DFT results

Within PBEsol+U, O₁₀SbTaV₂ (space group Amm2, No. 38) (remark: doubtful) is found to have a mean electron effective mass of 2.44 m_e. Within PET-OMAD-S (machine-learned potential), AlGe₂La₂Pt (space group Pc, No. 7) is found to have a shear modulus (Hill average) of 37.31 GPa, a Young's modulus (Hill average) of 97.39 GPa, a highest zone-centre vibration of the computed cell of 346.2 cm⁻¹, an energy of mixing from LaAlGe and LaPtGe in the I41md structure of -26.05 meV/atom, a Poisson's ratio (Hill average) of 0.305 and a longitudinal speed of sound in a polycrystal of 4.114 km/s. CdSSe₂Zn₂ (space group Cm, No. 8) ([100] axis strained uniaxially by +2%) was studied in r2SCAN (remark: without LO-TO splitting), where its highest zone-center phonon frequency equals 291 cm-1. In₄N₂PSb (space group P3m1, No. 156) was studied in CHGNet 0.3.0 (machine-learned potential) (remark: doubtful: it relaxed to a cell whose proportions differ from the given one's by over 8%), where its lowest optical phonon at the zone centre (negative if imaginary) equals 14.83 cm⁻¹. Within HSE06, Ni₁₀SbSn (space group C2/m, No. 12) is found to have a volume of 11.8 Å³/atom. Within rVV10, S₃Se₃Sn₂Zr (space group P3m1, No. 156) (ε_biax = +0.5% in the (0001) plane) (remark: without LO-TO splitting) is found to have a highest zone-center phonon frequency of 298 cm-1. Ag₄AuSn (space group C2/m, No. 12) was studied in HSE06, where its lowest optical phonon at the zone centre (negative if imaginary) equals 48.52 cm⁻¹. SSe₂TeZn₄ (space group I4̄2m, No. 121) was studied in PET-OMAD-S (machine-learned potential), where its elastic constant C44 equals 38.88 GPa, its Poisson's ratio (Hill average) equals 0.305, its longitudinal speed of sound in a polycrystal equals 4.302 km/s, its transverse speed of sound in a polycrystal equals 2.278 km/s and its elastic Debye temperature equals 267.3 K. La₄O₄PbSn₃ (space group I4mm, No. 107) was studied in r2SCAN, where its volume equals 23.7 Å³/atom. Within vdW-DF2, Br₄H₂KTl (space group I422, No. 97) (lattice fixed to that of KTlH₂Cl₄) is found to have a calculated band gap of 3.46 eV. HfIrMoZr (space group P4mm, No. 99) was studied in PBEsol, where its lowest optical phonon at the zone centre (negative if imaginary) equals 102.0 cm⁻¹. Within N12-SX, Mn₂MoSi (space group Fm3̄m, No. 225) is found to have a density of states within about 0.2 eV of the Fermi level of 0.180 states/eV per atom and a mean Fermi velocity of 2.125 10⁵ m/s.